Computed values

| Compound | Symmetry | System | Functional | Remark | Result |
|---|---|---|---|---|---|
| KAt | Fm-3m | (001) surface, 14.4 Å film | PBEsol | - | electron affinity χ 2.35 eV |
| Pb7S3Se4 | No. 12 | Cl at the S position (site 1 of 2), 1/9 substitution | HSE06 | doubtful: the k-mesh, or the interpolation on it, may be too coarse | calculated largest gap near EF 0.778 eV |